DFT results

formula & system & theory & remark & core-level C 1s binding-energy shift (relative to C bonded to 3 H and C in gaseous EtI, after adding the adsorbate-free surface's work function) [eV] \\
\hline
pristine copper (111) substrate & C atom (bonded to 3 H and C) of intact adsorbed EtI, at a coverage of 1.14/nm² & PBEsol ΔSCF on r2SCAN+rVV10 geometries & not checked against measurements & -1.18 \\